Simulation summary

Within PBEsol, Al substituting for B in BC2N (Pmm2) (1 in 8) (remark: doubtful) is found to have a substitution energy E_sub of 4.20 eV.
A neutral Os vacancy in Zr2OsCu (P4/mmm) (32-atom cell) was studied in PBE, where its average outward movement of the atoms coordinating the defect site equals -0.065 Å and its maximum host-atom displacement equals 0.068 Å.
Neutral Si_C (next to 1 Hf and 3 Si) in HfSiC2 (P6_3mc) (32 atoms per supercell) was studied in HSE06@PBE, where its theoretical widest band gap in the vicinity of the Fermi level equals 1.363 eV and its theoretical gap between the highest occupied and lowest unoccupied levels equals 1.363 eV.
Within PBEsol, Mg3ZnSO3 (Amm2) is found to have an average bond length from S to its 6 closest atoms of 2.359 Å.
Within PBE, a (010)-oriented delta-Ni2Si surface (film thickness 7.4 Å) (remark: doubtful: it includes the strain energy of another functional's geometry) is found to have a specific surface energy of 1.88 J/m2.
KRbMn2F6 (Fm-3m) was studied in PET-OMat-S+D3(BJ) (machine-learned potential) (remark: not the ground state), where its bulk modulus equals 62 GPa.
Within PBEsol, a (010)-oriented ordered PdSi0.5Ge0.5 surface (Pmc2_1) (film thickness 18.5 Å) is found to have a specific surface energy of 1.77 J/m2.
Within PBE, a (110)-oriented Si surface (d_slab = 5.8 Å, hydrogen termination) is found to have a theoretical VBM–CBM gap of 1.49 eV. Measurements on bulk Si (adamantine, Fd-3m) find a band gap of 1.12 eV (300 K).
Within PBE, Sc2Al5InO12 (R3) is found to have an orientationally averaged effective hole mass (harmonic average) of 2.624 mₑ.
Within r2SCAN, the (11-20) surface of NaFeO2 (R-3m) (7.1 Å film) (remark: doubtful) is found to have a workfunction of 3.31 eV.
A sheet of W2MoS6 (Cm) (2 layers) was studied in rVV10, where its theoretical min. direct gap equals 1.591 eV.
Neutral V_Si (site 6 of 14) in GeSi14C (P3m1) (48 atoms per supercell) was studied in PBEsol, where its density of states within about 0.4 eV of the Fermi energy equals 0.142 states/eV per atom.
Within PET-OMat-S+D3(BJ) (machine-learned potential), ordered MoSe0.5S1.5 (Cm) is found to have an atomic volume of 18.0 Å3/atom.
Within PBE, the (11-20) surface of GaAl3AsSb3 (R3m) (8.6 Å film) is found to have a CBM depth below vacuum of 4.04 eV.
Within PBE, neutral Li_i in wurtzite GaP (36-atom cell, Ga-rich growth conditions) (remark: doubtful) is found to have a formation energy E_f of 0.54 eV.
Al_Sn in ordered Sn0.125Ge0.75Si0.125 (P3m1) (1 of 4 replaced) was studied in PBE (remark: doubtful: it includes the strain energy of another functional's geometry), where its substitution energy E_sub equals -0.33 eV.